DFT results

r2SCAN+rVV10 with HSE06 band edges run on CsHgF3(100) [Pm-3m]/lutetium nitride (100) [Fm-3m] finished: valence band offset (CsHgF3 relative to LuN) = -1.90 eV, conduction band offset (CsHgF3 relative to LuN) = -0.63 eV
r2SCAN+rVV10 with HSE06 band edges run on Co2MnSi(111) [Fm-3m]/RuAl2(001) [Fddd] contact (remark: this method failed a lab check: a barrier's change between two metals on one substrate) finished: n-type SBH = 0.61 eV, p-type SBH = -0.01 eV
r2SCAN+rVV10 run on TmIn3(110) [Pm-3m] deposited on gadolinium oxide (110) [Ia-3] finished: shortest interatomic distance across the interface = 2.08 Å, dipole potential step across the interface = 2.03 eV
r2SCAN+rVV10 run on silver(111) on vanadium nitride (001) finished: W_sep = 1.39 J/m², work of adhesion (capped at twice the metal surface energy) = 1.39 J/m², contact angle θ = 83 °, interface distance d_int = 2.50 Å
r2SCAN+rVV10 with HSE06 band edges run on ruthenium(0001) [P6_3/mmc]/RuGa2(001) [Fddd] contact (remark: this method failed a lab check: a barrier's change between two metals on one substrate) finished: n-type SBH = 0.90 eV, p-type SBH = -0.31 eV
r2SCAN+rVV10 run on magnesium germanium phosphide (101) [I-42d]/copper gallium diselenide (101) [I-42d], fit 2 (remark: this method missed its lab check) finished: valence band offset (MgGeP2 relative to CuGaSe2) = -0.55 eV, conduction band offset (MgGeP2 relative to CuGaSe2) = 0.56 eV
r2SCAN+rVV10 run on Al3Sc(111) on NbB(010) (CrB structure) finished: W_sep = 3.65 J/m², work of adhesion (capped at twice the metal surface energy) = 3.00 J/m², contact angle θ = 0 °, interface distance d_int = 2.03 Å
r2SCAN+rVV10 with HSE06 band edges run on AuIn2(111) contact to monolayer WSSe (S side down) (remark: this method failed a lab check: a barrier's change between two contacts, against spectra) finished: n-type SBH = 0.407 eV, p-type SBH = 1.523 eV
r2SCAN+rVV10 with HSE06 band edges run on Ia-3 In2O3(110) on R-3m B(11-20) finished: valence band offset (In2O3 relative to B) = -2.86 eV, conduction band offset (In2O3 relative to B) = -2.31 eV
r2SCAN+rVV10 run on tantalum(110) on cobalt disilicide (111) (remark: this method failed its lab check) finished: W_sep = 4.43 J/m², work of adhesion (capped at twice the metal surface energy) = 4.43 J/m², contact angle θ = 57 °
r2SCAN with HSE06 band edges run on gallium arsenide (110)–NbPt2 interface (remark: this method failed its lab check) finished: n-type SBH = 0.66 eV, p-type SBH = 0.56 eV
r2SCAN+rVV10 run on cesium hexafluorogermanate (110) [Fm-3m] deposited on lanthanum yttrium oxide (001) [Pnma] finished: W_sep = 0.54 J/m², shortest interatomic distance across the interface = 2.55 Å, dipole potential step across the interface = -1.53 eV
r2SCAN+rVV10 run on platinum(111) on dinickel silicide (210) finished: interface distance d_int = 1.74 Å
r2SCAN with hybrid band edges run on interface between Nb0.5Sc0.5O1.22N0.52 and gallium nitride (remark: a learned potential made the glass) finished: valence-band offset ΔE_v (barrier for holes from GaN into Nb0.5Sc0.5O1.22N0.52) = -0.086 eV
r2SCAN with HSE06 band edges run on aluminum arsenide (110)–titanium disilicide interface (remark: this method failed a lab check: a barrier's change between two contacts on one III–V crystal; this method failed a lab check: a barrier's change between two nitrides or other such compounds on Si or Ge) finished: n-type SBH = 0.88 eV, p-type SBH = 1.12 eV
hybrid DFT (HSE06) run on Al segregated at the SiO2/Si(001) interface on the Si site, roughened interface model, sheet concentration of 1.69×10¹⁴ atoms/cm² (remark: a nearly equal site gives another shift; an idealized interface; this method failed its lab check) finished: impurity energy at the interface relative to the Si interior = -0.93 eV
r2SCAN+rVV10 with HSE06 band edges run on Ag3PSe4(110) [Pmn2_1]/hafnium oxide (10-1) [P2_1/c] finished: valence band offset (Ag3PSe4 relative to HfO2) = 2.25 eV, conduction band offset (Ag3PSe4 relative to HfO2) = -2.09 eV
r2SCAN+rVV10 with dielectric-dependent hybrid r2SCAN band edges run on I-42d MgSiAs2(110) on I-42d ZnGeAs2(110) (remark: not checked against measurements) finished: valence band offset (MgSiAs2 relative to ZnGeAs2) = -0.69 eV, conduction band offset (MgSiAs2 relative to ZnGeAs2) = 0.31 eV
r2SCAN+rVV10 with HSE06 band edges run on strontium bismuth tantalate (100) [Cmc2_1]/Sr3Ti2O7(001) [I4/mmm] finished: valence band offset (SrBi2Ta2O9 relative to Sr3Ti2O7) = -0.61 eV, conduction band offset (SrBi2Ta2O9 relative to Sr3Ti2O7) = -0.33 eV
r2SCAN+rVV10 run on Fe(110) on HfC(110) (rock salt structure) finished: interface distance d_int = 1.90 Å
r2SCAN+rVV10 run on titanium nitride (001) on Sr-terminated SrVO3(001) (remark: the interface didn't stay intact) finished: interface distance d_int = 2.22 Å
HSE06 + spin-orbit coupling run on interface of magnesium selenide with indium phosphide on MgSe(110) (remark: this method failed a lab check: barrier for electrons) finished: conduction band offset (InP relative to MgSe) = -0.806 eV
r2SCAN+rVV10 with HSE06 band edges run on antimony selenide (101) [Pnma]/Ba2ZrO4(001) [I4/mmm] finished: valence band offset (Sb2Se3 relative to Ba2ZrO4) = -0.10 eV, conduction band offset (Sb2Se3 relative to Ba2ZrO4) = -3.37 eV
r2SCAN+rVV10 run on monolayer WSSe (S side down) on Fe(110) finished: unrelaxed work of separation W_sep = 1.346 J/m², vertical distance between the monolayer and the surface = 2.169 Å, contact work function = 5.061 eV, shift of the vacuum level caused by the 2D overlayer = -1.105 eV